{"formula": "reaction Ru(C2H5)Cp(CO)2* + H* → RuCp(CO)2* + C2H6* on Ru(0001) precovered with 10.1 H per nm²", "case": "slab cell with a surface area of 1.59 nm²", "xc": "RPBE//rev-vdW-DF2", "remark": "the barrier may be too high, as the path starts above the reactants' lowest state; the search may have missed a lower arrangement of the layer; the clean surface's cell may differ in width", "difference in gas-referenced transition-state energy between the covered and clean surfaces (covered − clean) [eV]": 0.44}
{"formula": "reaction Mo((CH3)3CN)2(N(CH3)2)2* → Mo(CH3C(CH2)(CH3)N)((CH3)3CN)(N(CH3)2)2* + H* on Mo(110) precovered with 3.4 N(CH3)2 per nm²", "case": "slab cell with a surface area of 1.75 nm²", "xc": "optB88-vdW//rev-vdW-DF2", "remark": "the same calculation in rev-vdW-DF2 missed its lab check on clean surfaces' barriers; the layer rearranges into a higher form than its reference, and a lower one may exist; it binds differently on the clean surface", "difference in gas-referenced transition-state energy between the covered and clean surfaces (covered − clean) [eV]": 4.03}